Computed values

| Crystal | System | Functional | Remark | Result |
|---|---|---|---|---|
| non-crystalline In-Zn oxide of metal composition In:Zn = 2:1 | In atom (bonded to 5 O; 3.04 Å from the defect) at interstitial H (charge +1; as a hydroxyl; nearest metals In at 2.5 Å, In at 2.6 Å, Zn at 2.7 Å, In at 2.8 Å and Zn at 2.9 Å) | r2SCAN meta-GGA | such values missed their lab check, which had only other elements; a learned potential made the glass; the sign means little, as η is near 1 | ¹¹⁵In nuclear quadrupole coupling constant (C_Q) -115 MHz; quadrupolar asymmetry 0.99 |
| amorphous oxide with a metal composition of In:Ga:Zn = 5:1:6 | In atom (bonded to 5 O; 3.72 Å from the defect) at an O vacancy holding one H (charge +1; as H on metal; the missing O was bonded to 3 In and 1 Ga; nearest metals Ga at 1.7 Å, In at 2.4 Å, In at 2.4 Å, In at 2.8 Å and Zn at 3.5 Å) | LAK on r2SCAN geometries | such values missed their lab check, which had only other elements; a learned potential made the glass | ¹¹⁵In nuclear quadrupole coupling constant (C_Q) -157 MHz |
| In2O3 with an amorphous structure | In atom (bonded to 6 O; 3.59 Å from the defect) at an O vacancy holding one H (charge -1; as H on metal; the missing O was bonded to 4 In; nearest metals In at 1.9 Å, In at 2.2 Å, In at 2.4 Å, In at 2.4 Å and In at 3.4 Å) | HSE06 on r2SCAN geometries | such values missed their lab check, which had only other elements; a learned potential made the glass; it may ionize in a larger cell; metals trap two of the electrons, and in HSE06 such forms are almost never as stable as charge +1; includes a lasting rearrangement of the glass | ¹¹⁵In nuclear quadrupole coupling constant (C_Q) 121 MHz |
| amorphous InGaZnO4 of low density (4.75 g/cm³) | In atom (bonded to 6 O; 3.16 Å from the defect) at an O vacancy (charge +2; the missing O was bonded to 2 In and 1 Ga; nearest metals Ga at 2.1 Å, In at 2.3 Å, In at 3.2 Å, In at 3.2 Å and Zn at 4.0 Å) | LAK on r2SCAN geometries | such values missed their lab check, which had only other elements; a learned potential made the glass; includes a lasting rearrangement of the glass | ¹¹⁵In nuclear quadrupole coupling constant (C_Q) -280 MHz |
| amorphous In-Ga-Zn oxide (In:Ga:Zn = 3:2:1) | In atom (bonded to 6 O; 3.82 Å from the defect) at an O vacancy holding two H (charge 0; as two H on metals; the missing O was bonded to 1 In and 2 Ga; nearest metals Ga at 2.1 Å, In at 2.1 Å, Ga at 2.4 Å, Ga at 3.2 Å and In at 3.7 Å) | LAK on r2SCAN geometries | such values missed their lab check, which had only other elements; a learned potential made the glass | ¹¹⁵In nuclear quadrupole coupling constant (C_Q) -180 MHz |
| non-crystalline In-Ga oxide of metal composition In:Ga = 2:1 | In atom (bonded to 6 O; 3.97 Å from the defect) at interstitial H (charge -1; as H on metal; nearest metals In at 1.8 Å, In at 1.9 Å, In at 2.9 Å, In at 3.0 Å and Ga at 3.7 Å) | LAK on r2SCAN geometries | such values missed their lab check, which had only other elements; a learned potential made the glass; usually not the lowest form at this charge | ¹¹⁵In nuclear quadrupole coupling constant (C_Q) 245 MHz |
| amorphous oxide with a metal composition of In:Ga:Zn = 4:1:1 | In atom (bonded to 5 O; 2.26 Å from the defect) at an O vacancy holding one H (charge +1; as H on metal; the missing O was bonded to 4 In; nearest metals In at 2.1 Å, In at 2.2 Å, In at 2.3 Å, In at 2.8 Å and In at 3.8 Å) | r2SCAN meta-GGA | such values missed their lab check, which had only other elements; a learned potential made the glass | ¹¹⁵In nuclear quadrupole coupling constant (C_Q) 253 MHz; quadrupolar asymmetry 0.47 |
| amorphous oxide with a metal composition of In:Ga:Zn = 5:1:3 | In atom (bonded to 5 O; 3.83 Å from the defect) at an O vacancy holding one H (charge -1; as H on metal; the missing O was bonded to 3 In and 1 Zn; nearest metals In at 1.6 Å, In at 2.0 Å, Zn at 2.1 Å, In at 2.7 Å and In at 3.4 Å) | HSE06 on r2SCAN geometries | such values missed their lab check, which had only other elements; a learned potential made the glass; it may ionize in a larger cell; metals trap two of the electrons, and in HSE06 such forms are almost never as stable as charge +1 | ¹¹⁵In nuclear quadrupole coupling constant (C_Q) -246 MHz |
| non-crystalline In-Ga oxide of metal composition In:Ga = 3:1 | In atom (bonded to 5 O; 2.83 Å from the defect) at an O vacancy holding one H (charge +1; as H on metal; the missing O was bonded to 3 In; nearest metals In at 2.2 Å, In at 2.5 Å, In at 2.6 Å, In at 2.8 Å and Ga at 3.0 Å) | HSE06 on r2SCAN geometries | such values missed their lab check, which had only other elements; a learned potential made the glass | ¹¹⁵In nuclear quadrupole coupling constant (C_Q) 213 MHz |
| amorphous oxide with a metal composition of In:Ga:Zn = 10:1:1 | In atom (bonded to 5 O; 3.78 Å from the defect) at an O vacancy (charge 0; the missing O was bonded to 4 In; nearest metals In at 1.5 Å, In at 1.9 Å, In at 2.4 Å, In at 2.6 Å and In at 3.7 Å) | r2SCAN meta-GGA | such values missed their lab check, which had only other elements; a learned potential made the glass; includes a lasting rearrangement of the glass | ¹¹⁵In nuclear quadrupole coupling constant (C_Q) 153 MHz; quadrupolar asymmetry 0.72 |
| amorphous oxide with a metal composition of In:Ga:Zn = 1:1:4 | In atom (bonded to 5 O; 2.55 Å from the defect) at interstitial H (charge +1; as a hydroxyl; nearest metals Zn at 2.4 Å, In at 2.5 Å, Zn at 2.5 Å, In at 2.6 Å and Zn at 2.7 Å) | r2SCAN meta-GGA | such values missed their lab check, which had only other elements; a learned potential made the glass; includes a lasting rearrangement of the glass | ¹¹⁵In nuclear quadrupole coupling constant (C_Q) 204 MHz; quadrupolar asymmetry 0.89 |
| non-crystalline In-Ga oxide of metal composition In:Ga = 1:1 | In atom (bonded to 5 O at 2.05 to 2.17 Å), pristine structure from quench run 5 | r2SCAN meta-GGA | such values missed their lab check, which had only other elements; a learned potential made the glass; the sign means little, as η is near 1 | ¹¹⁵In nuclear quadrupole coupling constant (C_Q) 96 MHz; quadrupolar asymmetry 0.91 |
| amorphous In-Ga oxide (In:Ga = 1:2) | In atom (bonded to 7 O at 2.16 to 2.32 Å), defect-free, quenched sample 6 | r2SCAN meta-GGA | such values missed their lab check, which had only other elements; a learned potential made the glass | ¹¹⁵In nuclear quadrupole coupling constant (C_Q) -69 MHz; quadrupolar asymmetry 0.44 |
| amorphous In-Ga-Zn oxide (In:Ga:Zn = 2:1:3) | In atom (bonded to 6 O; 3.24 Å from the defect) at interstitial H (charge +1; as a hydroxyl; nearest metals Zn at 2.5 Å, Zn at 2.5 Å, Zn at 2.6 Å, In at 2.7 Å and In at 3.2 Å) | LAK on r2SCAN geometries | such values missed their lab check, which had only other elements; a learned potential made the glass; includes a lasting rearrangement of the glass | ¹¹⁵In nuclear quadrupole coupling constant (C_Q) 194 MHz |
| amorphous In-Zn oxide (In:Zn = 1:5) | In atom (bonded to 4 O; 3.25 Å from the defect) at an O vacancy with one H 4.0 Å away (charge -1; as H on metal; the missing O was bonded to 4 Zn; the metals nearest to the vacant site are In at 1.9 Å, Zn at 2.0 Å, Zn at 2.0 Å, Zn at 2.0 Å and In at 3.2 Å) | HSE06 on r2SCAN geometries | such values missed their lab check, which had only other elements; a learned potential made the glass; it may ionize in a larger cell; metals trap two of the electrons, and in HSE06 such forms are almost never as stable as charge +1 | ¹¹⁵In nuclear quadrupole coupling constant (C_Q) 174 MHz |
| non-crystalline In-Zn oxide of metal composition In:Zn = 1:3 | In atom (bonded to 5 O; 2.45 Å from the defect) at an O vacancy (charge +2; the missing O was bonded to 2 In and 1 Zn; nearest metals In at 2.4 Å, In at 2.4 Å, Zn at 2.7 Å, Zn at 3.0 Å and Zn at 3.4 Å) | r2SCAN meta-GGA | such values missed their lab check, which had only other elements; a learned potential made the glass; the sign means little, as η is near 1 | ¹¹⁵In nuclear quadrupole coupling constant (C_Q) 222 MHz; quadrupolar asymmetry 0.90 |
| amorphous oxide with a metal composition of In:Ga:Zn = 1:4:1 | In atom (bonded to 5 O at 1.99 to 2.55 Å), pristine structure from quench run 3 | HSE06 on r2SCAN geometries | such values missed their lab check, which had only other elements; a learned potential made the glass | ¹¹⁵In nuclear quadrupole coupling constant (C_Q) -369 MHz |
| amorphous oxide with a metal composition of In:Ga:Zn = 1:2:1 | In atom (bonded to 5 O at 2.06 to 2.19 Å), pristine structure from quench run 8 | r2SCAN meta-GGA | such values missed their lab check, which had only other elements; a learned potential made the glass | ¹¹⁵In nuclear quadrupole coupling constant (C_Q) 78 MHz; quadrupolar asymmetry 0.87 |
| amorphous oxide with a metal composition of In:Ga:Zn = 3:1:1 | In atom (bonded to 5 O; 3.49 Å from the defect) at an O vacancy with one H 4.0 Å away (charge -1; as H on metal; the missing O was bonded to 2 In and 2 Zn; the metals nearest to the vacant site are Ga at 1.6 Å, In at 1.6 Å, Zn at 2.1 Å, Ga at 3.2 Å and Zn at 3.4 Å) | HSE06 on r2SCAN geometries | such values missed their lab check, which had only other elements; a learned potential made the glass; it may ionize in a larger cell; metals trap two of the electrons, and in HSE06 such forms are almost never as stable as charge +1 | ¹¹⁵In nuclear quadrupole coupling constant (C_Q) 195 MHz |
| amorphous oxide with a metal composition of In:Ga:Zn = 2:1:1 | In atom (bonded to 6 O; 3.90 Å from the defect) at two interstitial H from a split H2 (charge 0; as one H on metal and a hydroxyl; the metals nearest to either H are In at 1.7 Å, Zn at 2.5 Å, Ga at 2.6 Å, In at 2.6 Å and Ga at 3.0 Å) | LAK on r2SCAN geometries | such values missed their lab check, which had only other elements; a learned potential made the glass; the structure isn't a minimum in HSE06 | ¹¹⁵In nuclear quadrupole coupling constant (C_Q) -112 MHz |
| amorphous oxide with a metal composition of In:Ga:Zn = 2:1:2 | In atom (bonded to 5 O; 3.58 Å from the defect) at interstitial H (charge -1; as a hydroxyl; nearest metals Zn at 2.6 Å, Zn at 2.7 Å, In at 2.7 Å, Ga at 3.0 Å and Zn at 3.2 Å) | HSE06 on r2SCAN geometries | such values missed their lab check, which had only other elements; a learned potential made the glass; it may ionize in a larger cell; metals trap two of the electrons, and in HSE06 such forms are almost never as stable as charge +1; includes a lasting rearrangement of the glass | ¹¹⁵In nuclear quadrupole coupling constant (C_Q) -128 MHz |
| amorphous In-Zn oxide (In:Zn = 1:2) | In atom (bonded to 5 O at 2.12 to 2.34 Å), defect-free, quenched sample 7 | HSE06 on r2SCAN geometries | such values missed their lab check, which had only other elements; a learned potential made the glass | ¹¹⁵In nuclear quadrupole coupling constant (C_Q) 253 MHz |
| amorphous oxide with a metal composition of In:Ga:Zn = 2:3:1 | In atom (bonded to 6 O; 3.69 Å from the defect) at an O vacancy (charge +2; the missing O was bonded to 1 In and 2 Ga; nearest metals Ga at 1.9 Å, In at 2.0 Å, Ga at 2.2 Å, In at 2.9 Å and Ga at 3.6 Å) | LAK on r2SCAN geometries | such values missed their lab check, which had only other elements; a learned potential made the glass; includes a lasting rearrangement of the glass; the sign means little, as η is near 1 | ¹¹⁵In nuclear quadrupole coupling constant (C_Q) 93 MHz |
| non-crystalline In-Zn oxide of metal composition In:Zn = 5:1 | In atom (bonded to 5 O at 2.02 to 2.31 Å), pristine structure from quench run 7 | r2SCAN meta-GGA | such values missed their lab check, which had only other elements; a learned potential made the glass | ¹¹⁵In nuclear quadrupole coupling constant (C_Q) -173 MHz; quadrupolar asymmetry 0.33 |
| non-crystalline In-Ga oxide of metal composition In:Ga = 1:5 | In atom (bonded to 5 O; 3.88 Å from the defect) at an O vacancy (charge +2; the missing O was bonded to 1 In and 2 Ga; nearest metals Ga at 1.9 Å, In at 2.2 Å, Ga at 2.3 Å, Ga at 3.2 Å and Ga at 3.3 Å) | LAK on r2SCAN geometries | such values missed their lab check, which had only other elements; a learned potential made the glass; the sign means little, as η is near 1 | ¹¹⁵In nuclear quadrupole coupling constant (C_Q) 196 MHz |